Simulation summary

copper vanadium selenide [No. 215] by B3LYP -> calculated band gap 2.2 eV
Ga5As4Sb [Imm2], (010) surface, 10.2 Å film by HSE06@PBE -> calculated band gap 0.9 eV